DFT results

formula	system	theory	remark	result
OH-terminated amorphous SiO2 (4.1 OH nm⁻²)	reaction O-H* + O-SnMe(NMe2)2* → (O)2SnMe(NMe2)* + HNMe2 (later ligand exchange; following O-H* + SnMe(NMe2)3 → O-SnMe(NMe2)2* + HNMe2; the grafted Sn is bonded to one O of the surface), 1.45 nm² supercell	r2SCAN+rVV10	one patch of a glass that a learned potential made	length of the newly formed Sn–O bond in the product 2.02 Å
hydroxylated rutile SnO2(110) with terminal OH at 4.7 nm⁻² and bridging OH at 4.7 nm⁻²	reaction OH* + HCOOH → O2CH* + H2O (surface group's replacement), 1.29 nm² surface cell	r2SCAN+rVV10	sensitive to the slab's thickness	Sn-O bond length of the newly formed bond in the product 2.06 Å